| Crystal | Symmetry | Method | Theoretical band gap [eV] |
|---|---|---|---|
| CsAgMnF6 | #216 | r²SCAN+U | 2.0 |
| RbSbAsF7 | P21 | HSE06 hybrid DFT | 5.9 |